Simulation summary

ZnAuNiY (R3m, rhombohedral); SevenNet-l3i5 (machine-learned potential); formation energy -0.53 eV/atom
MoW4Ta2 (R-3m, rhombohedral), +0.8% uniaxial strain parallel to [0001]; DFT (PBEsol); volume 16.1 Å³/atom
Co2CrVTa2 (C2/m, monoclinic); r²SCAN+rVV10; volume 13.2 Å³/atom
Y3PdMg2 (P4/mmm); PET-OMat-S (machine-learned potential); bulk modulus 50 GPa
BiRb2KF6 (R3, rhombohedral); DFT (r2SCAN); static dielectric constant 5.9
CdAg2GeTe2Se2 (C2, monoclinic); PET-OMAD-S (machine-learned potential); volume 28.3 Å³/atom
ZrTi3Pd2 (Amm2); PET-OMat-S (machine-learned potential); bulk modulus 127 GPa
ordered Ga0.2In0.8As0.6Sb0.4 (R3m, rhombohedral); TPSS (remark: doubtful: it includes the strain energy of another functional's geometry); formation energy -0.15 eV/atom
ZnSb2 (Immm, orthorhombic); DFT (r2SCAN); formation energy 0.13 eV/atom
PtZrBa (P4/nmm, tetragonal); DFT (PBEsol); bulk modulus 58 GPa
Zn2Ba2Sb2O (P6_3/mmc, hexagonal); HSE12s; calculated band gap 1.04 eV
wurtzite-stannite Cu2MgSiSe4, [010] axis strained by +2.4%, remaining dimensions unchanged; DFT (r2SCAN); mean distance to the nearest neighbour 2.372 Å; shortest distance from Mg to its first shell of neighbours 2.581 Å; longest distance from Mg to its first shell of neighbours 2.624 Å
Zr3Ge3N8 (R-3m, rhombohedral); DFT (PBEsol); elastic Debye temperature 519.0 K
Ba2Ag2Cd2S5 (C2/m); DFT (PBEsol) (remark: doubtful); mean electronic relative permittivity 7.247; long-wavelength refractive index (mean over directions) 2.692
Sn4InCa (C2/m, monoclinic); DFT-LDA (remark: doubtful: it relaxed to a cell whose proportions differ from the given one's by over 8%); density of states within about 0.4 eV of the Fermi level 0.439 states/eV per atom
CuRuZr4 (Cmmm, orthorhombic); hybrid DFT (HSE06) (remark: without LO-TO splitting); highest zone-center phonon frequency 236 cm-1